First-principles data

- amorphous multicomponent oxide with In, Ga and Zn cations in a mole ratio of 4:2:3, Ga atom (bonded to 4 O; 2.49 Å from the defect) at interstitial H (charge -1; as H on metal; nearest metals Zn at 1.6 Å, Zn at 2.0 Å, Ga at 2.5 Å, In at 3.2 Å and In at 3.2 Å): DFT-r2SCAN (remark: such values missed their lab check; a learned potential made the glass; usually not the lowest form at this charge) ⁷¹Ga quadrupolar coupling constant C_Q -17.8 MHz, EFG tensor asymmetry 0.86